DFT results

the gas-phase dissociation BMe(PH3)⁻ → B(PH3) + CH3⁻ was studied in ωB97M-V//ωB97X-D3(BJ) (remark: not checked against measurements; a ground state's spin is unsure), where its D(0 K) equals 3.87 eV.
Within HSE06 on r2SCAN geometries, a Zn atom (neighbours O at 1.78, 1.79 and 2.34 Å; nearest metal In at 2.96 Å; 2.69 Å from the defect) at an O vacancy (charge +1; the missing O was bonded to 2 In and 1 Zn; nearest metals In at 2.0 Å, In at 2.5 Å, Zn at 2.7 Å, Ga at 3.3 Å and In at 3.6 Å) in a-InGaZnO$_{4}$ at a low density of 4.75 g/cm³ (remark: a learned potential made the glass; this form is never the stable one in HSE06) is found to have a spin-up minus spin-down s-electron count in the atomic PAW sphere of -0.006 electrons, a p component of the local spin magnetization in the PAW sphere of 0.009 electrons and a spin-up minus spin-down d occupation in the atom's PAW sphere of 0.022 electrons.
Within DD-PBE0 on HSE06 geometries, a pair made of an aluminum substitutional on silicon and hydrogen in an interstitial position in alpha-quartz SiO$_{2}$ (charge -1, spin 1/2, about C1 symmetry, nucleus: Si with 4 O at 1.57 to 1.63 Å, 3.52 Å from the atom with the most spin) (remark: this charge is never the stable one; the isotropic part lacks core polarization) is found to have a ²⁹Si Fermi contact term of -5.38 MHz and a ²⁹Si anisotropic HFCC A$_{aniso}$ (A∥ = A$_{iso}$ + 2A_aniso) of -0.67 MHz.
Within B3LYP-D4/C-PCM, the second intermediate in the aqueous cleavage of the Si-N bond of Si(NH2)F2-N(SiH3)2 (a cluster model of silicon nitride) by acid hydrolysis with H3O⁺ (3 further explicit waters, etchant at 1 mol/L, associative path; at this point: adduct) is found to have a Si–N distance to the leaving group of 1.728 Å, a new-bond length d(Si–O) of 1.683 Å and an angle subtended at the central atom by the added group and the leaving group of 126 deg.
one Al atom on free-standing pristine monolayer 1H-MoTe2 (where it lands, in a periodic sheet of 63 atoms) was studied in HSE06+rVV10 on r2SCAN+rVV10 geometries, where its E$_{HOMO}$ vs. vacuum level on the side with the atom equals -4.61 eV and its LUMO energy relative to the vacuum level on the atom's side equals -3.69 eV.
A C atom (in C2H5S; bonded to 2 H, C and S) of reacted EtSH (split into C2H5S (on N and Si) and H (on Si)) on beta-Si$_{3}$N$_{4}$ (0001) (clean surface) (coverage 0.67 per nm²) was studied in HSE06 ΔSCF on r2SCAN+rVV10 geometries (remark: not checked against measurements; the surface is metastable, as it has a lower form; other products may be lower), where its core-level C 1s binding-energy shift (relative to C bonded to 2 H, C and S in gaseous EtSH) equals -0.54 eV.
The reaction Si-O + NH3 → Si-NH2 + H-O of one molecule with one Si-O bond in SiCO glass without hydrogen (carbon content 9 at.%, represented by Si$_{42}$C$_{10}$O$_{64}$) (at one 1.67 Å bond picked for a low transition state, with the attacked Si bonded to 4 O, and the leaving O to 2 Si at an angle of 158° to the bond) was studied in transition-state theory on r2SCAN+rVV10 (remark: not checked against measurements; the glass is a bond-switching model; other bonds change too; may be several orders of magnitude too high; includes the molecule's move from another atom, where it may react more easily; no tunnelling or back reaction), where its base-10 logarithm of the unimolecular rate constant in s⁻¹ for reaction of the pre-reactive complex at 25 °C equals 0.6.
Within RPBE//rev-vdW-DF2, HCHO(a) → HCO(a) + H(a) on the Mo(110) facet is found to have a reaction barrier measured from the adsorbed reactant of 0.42 eV and a transition-state energy relative to the gas-phase reactant of -1.15 eV.
An In atom (neighbours O at 2.07, 2.08, 2.14, 2.28 and 2.29 Å; nearest metal In at 3.04 Å; 2.19 Å from the defect) at an O vacancy (charge +1; the missing O was bonded to 4 In; nearest metals In at 2.1 Å, In at 2.2 Å, In at 2.4 Å, In at 2.5 Å and Ga at 3.4 Å) in non-crystalline In-Ga oxide of metal composition In:Ga = 2:1 was studied in LAK on r2SCAN geometries (remark: not checked against measurements; a learned potential made the glass; it may ionize in a larger cell; the isotropic part lacks core polarization; this form is never the stable one in HSE06), where its isotropic hyperfine interaction with the indium-115 nucleus equals 640 MHz, its principal value of A(¹¹⁵In) with the smallest magnitude equals 617 MHz, its ¹¹⁵In HFCC (intermediate-magnitude principal component) equals 618 MHz and its A$_{max}$(¹¹⁵In) (hyperfine principal value of largest magnitude) equals 686 MHz.
Within RPBE//r2SCAN+rVV10, the removal of one surface atom as H2O(g) on originally adsorbate-free (111) facet of bixbyite Y$_{2}$O$_{3}$ after an uptake of 3.1 HCl per nm² (1.94 nm² cell) (remark: not checked against measurements; a rebuilt layer, which a real surface needn't reach; an upper bound) is found to have a lowest removal energy found among the sites, with any ligands supplied by the surface of 1.09 eV.
Within r2SCAN+rVV10, regular In-O bond near the a-Al$_{2}$O$_{3}$/a-InGaZnO$_{4}$ interface (3.3 Å into the amorphous InGaZnO4 from interface 2, total charge 0, reaction: In-O + H2O → In-OH + H-O) (remark: one path at one site in one model; may include a change elsewhere in the stack; the products have a lower arrangement; not checked against measurements) is found to have a FS energy referenced to the separated reactants, neutral site and gas-phase H$_{2}$O of -0.14 eV.
Within r2SCAN+rVV10//rev-vdW-DF2, cleavage of iodine from surface-bound SiHI, with SiH and I both staying adsorbed, on C54-TiSi$_{2}$(111) terminated by silicon (remark: the same calculation in rev-vdW-DF2 missed its lab check) is found to have a reaction barrier measured from the adsorbed reactant of 0.50 eV.
the CH$_{3}$N(CH$_{3}$)CH$_{2}$C(CH$_{3}$)(O)O + O → CH$_{3}$N(CH$_{2}$)CH$_{2}$C(CH$_{3}$)(O)O + OH reaction with all species adsorbed on Cu(111) was studied in harmonic transition-state theory on RPBE//rev-vdW-DF2, where its log10(k$_{f}$/s⁻¹) at 200 °C, per site at unit coverages equals 6.5, its log10(k$_{f}$/s⁻¹) at 300 °C, per site at unit coverages equals 7.9, its log10(k$_{f}$/s⁻¹) at 400 °C, per site at unit coverages equals 8.8 and its log10(k$_{rev}$/s⁻¹) at 300 °C, per site at unit coverages equals 7.4.
Within HSE06 on r2SCAN geometries, Ge [#227] (in shear on (111) along [11-2], other stresses relaxed) (remark: on a coarse k-mesh that may miss the band edges) is found to have a bandgap at the r2SCAN peak stress of 0.00 eV.
perovskite SrTiO3 with 1 Ba for Sr in 4 formula units ((001) film at -3% biaxial strain, space group Cmm2) was studied in r2SCAN+rVV10 (remark: not checked against measurements; for one orientation of the dopants), where its oxygen character of the valence-band-edge states equals 0.98 and its titanium character of the conduction-band-edge states equals 0.95.
Within LAK, Al3Ni [Pnma] (remark: not checked against measurements) is found to have a ballistic conductance per unit area across the (111) plane of 0.480 ×10¹⁵ S/m² and a direction-averaged specific Sharvin conductance of 0.486 ×10¹⁵ S/m².
the gas-phase dissociative ionization e⁻ + SiMe3(CH2Ph) → SiMe2(CH2Ph) + CH3⁺ + 2 e⁻ was studied in PBE0-D3(BJ)//ωB97X-D3(BJ) (remark: not checked against measurements), where its thermochemical threshold E$_{th}$(0 K) equals 13.76 eV.
Fluorine hopping between interstitial positions in BN [#216] (path: the lowest for long-range travel, charge -1) was studied in r2SCAN (remark: depends on the cell's size; not checked against measurements), where its migration energy ΔE$_{m}$ equals 1.23 eV, its migration volume (positive if pressure raises the barrier) equals 2.0 Å3, its minimum ∂E$_{m}$/∂ε$_{biax}$ over orientations, (001) plane, tensile strain positive equals -91 meV/%, its dE_m/dε for in-plane biaxial strain, (001) plane (ε > 0 in tension, max. over orientations) equals -68 meV/%, its min. dE_m/dε over orientations (uniaxial stress ∥ [110], tensile ε > 0) equals -287 meV/% and its maximum strain derivative of the migration barrier over orientations, uniaxial stress along [110] (tensile strain positive) equals 196 meV/%.
Within ωB97M-V//r2SCAN+rVV10, acetylacetone (enol) adsorbed on fluorinated wurtzite ZnO(10-10), with 11.9 F per nm² (coverage 0.75 per nm², intact) (remark: not checked against measurements; the surface is metastable, as it has a lower form; at best metastable, as a reacted form is lower in r2SCAN+rVV10; a bond of the surface opens) is found to have a ΔE$_{ads}$ (negative means binding) of -1.31 eV.
Within scalar-relativistic LDA, a pair of neutral V and Ag atoms in vacuum (lowest electronic state found, head-on collision, by centre-of-mass energy) (remark: not checked against measurements) is found to have a closest-approach distance at 1 eV of 1.836 Å, a closest-approach distance at 3 eV of 1.728 Å, a closest-approach distance at 10 eV of 1.532 Å, a closest-approach distance at 30 eV of 1.308 Å, a closest-approach distance at 100 eV of 1.043 Å and a closest-approach distance at 300 eV of 0.814 Å.
Within PBEsol ΔSCF on r2SCAN+rVV10 geometries, a Cl atom (bonded to Ta) of intact adsorbed TaCl5 on uncovered (0001) face of ruthenium (coverage 0.99 per nm²) (remark: not checked against measurements; a charge-transfer final state, so the main line may lie higher) is found to have a core-level shift (CLS) of Cl 2p3/2, after addition of the surface's pre-adsorption work function, with respect to Cl bonded to Ta and 2.27 Å from its heavy neighbour in the free TaCl$_{5}$ molecule of -3.23 eV.
Within DD-PBE0 + transition-state theory with r2SCAN prefactors, an interstitial H2 molecule in amorphous Ga-Zn oxide (Ga:Zn = 2:1) (mean over sites beside voids) (remark: a learned potential made the glass; not checked against measurements) is found to have a log10 rate of the lowest-barrier H$_{2}$ diffusion hop, in s⁻¹, charge state 0, T = 100 °C of 1.1, a log10 rate of the lowest-barrier H$_{2}$ diffusion hop, in s⁻¹, charge state 0, T = 250 °C of 4.2 and a log10 rate of the lowest-barrier H$_{2}$ diffusion hop, in s⁻¹, charge state 0, T = 400 °C of 5.9.
Within LDA on r2SCAN+rVV10 geometries, an unsupported 12-cation-layer HfO$_{2}$ (110) slab cleaved from the cubic Fm-3m phase (bare, held to its symmetry) (remark: not checked against measurements; keeps its phase only while its symmetry is held) is found to have a surface formation energy (mean of both faces) of 1.75 J m-2, a ΔE vs. bulk monoclinic (P21/c) of 492.3 meV per cation and a magnitude of the vacuum-level offset between the two faces of 0.00 eV.
Within PBE0-D3(BJ), the gas-phase reaction SeH(NEt2) → Se + HNEt2 (remark: not checked against measurements) is found to have a ΔrH(298 K) of 128.1 kJ/mol and a molar reaction entropy Δ_rS_m at 298 K and 1 bar of 132 J/(mol K).
Within PBEsol, cluster of 4 Sn atoms on Si(111) terminated by a single H on each top Si atom (lowest form found, unreacted with the surface) (remark: the same calculation in r2SCAN+rVV10 missed its lab check; rests on an intact structure that is metastable against reacting with the surface; the flat form isn't level) is found to have an energy gain per atom on clustering of isolated adatoms (positive if clustering is favourable) of 1.58 eV, an energy required to detach a single atom from the cluster onto the bare surface as an isolated adatom of 2.36 eV and an energy cost of dividing into two surface-bound clusters with 2 and 2 atoms of 2.67 eV.
Within HISS, a Si dangling bond (backed by three Si, a centre of the Pb family) near the interface of Si4O5N2 on Si(001) (0.9 Å into the Si from interface 1, total charge 0, reaction: Si• + HF → Si-F + H) (remark: one path at one site in one model; the released atom ends up bonded, not free; an end point may not be fully relaxed; the path dips below its start; not checked against measurements) is found to have a ΔE$_{rxn}$ of -0.58 eV.
H at an interstitial site in amorphous In-Ga-Zn oxide (In:Ga:Zn = 1:3:6 at. ratio) (mean over sites) was studied in HSE06 (remark: a learned potential made the glass; not checked against measurements; the RPA puts such levels lower in energy; some of its traps are shallow in r2SCAN, and may ionise in a larger cell), where its (+1/-1) charge transition level below the CBM equals -0.43 eV and its E$_{c}$ − E(+1/-1), both charge states taken after any downhill hop equals -0.44 eV.
the aqueous cleavage of the Si-O bond of Si(OH)3-OSi(OH)3 (a cluster model of SiO2) by water (helped by acetic acid) (3 further explicit waters, etchant at 1 mol/L, associative path) was studied in ωB97M-V/SMD//B3LYP-D4 (remark: this method missed its lab check; the change with temperature is unreliable), where its overall free-energy barrier ΔG‡ (80 °C, largest climb from the reactants or any earlier minimum) equals 98.2 kJ/mol and its log10 of the Eyring rate constant per bond (s⁻¹) at 80 °C and 1 M etchant equals -1.7.
Within HSE06 ΔSCF, a Si atom (bonded to 1 O at 1.68 Å and 3 Si at 2.33 to 2.53 Å; 1.1 Å into the Si from the interface) in a stack of Si$_{2}$N$_{2}$O-covered Si(001) (remark: atoms' shifts narrowly missed their lab check; one small model of the interface; the frozen core made Si's shifts 12% too large in test molecules) is found to have a Si 2p XPS peak shift towards higher binding energy from the average position inside the elemental silicon of 1.22 eV.
the gas-phase reaction of Pt(CH$_{3}$)$_{2}$(CO)$_{2}$ with SiH$_{4}$ giving the oxidative-addition product PtH(SiH$_{3}$)(CH$_{3}$)$_{2}$(CO)$_{2}$ was studied in CCSD(T)//ωB97X-D3(BJ) (remark: the same calculation in ωB97M-V missed its lab check on transition metals' reaction enthalpies), where its reaction enthalpy ΔH$_{r}$ (298 K) equals 21.8 kJ/mol.
Within r2SCAN, fcc Rh(111) with a thin SiO$_{2}$ capping layer generated by melt-quench (layer of 39 atoms per nm², mean of 2 samples, 100 Å² surface cell) (remark: a learned potential made the layer) is found to have a mean Rh-O bond length at the interface with the substrate, added-atom bonds only of 2.20 Å and a mean Rh-Si bond length at the interface with the substrate, added-atom bonds only of 2.69 Å.
the reaction of [Bi(NH$_{3}$)(H$_{2}$O)$_{7}$]³⁺ with NH$_{3}$ in water to yield [Bi(NH$_{3}$)$_{2}$(H$_{2}$O)$_{6}$]³⁺ and H$_{2}$O was studied in r2SCAN-D4/SMD//B3LYP-D4 with 12 explicit outer waters (remark: the same calculation in ωB97M-V/SMD missed its lab check; the method's mean absolute error on like measurements is 1.9 log units), where its binding constant expressed as log10 K at 25 °C equals 1.6.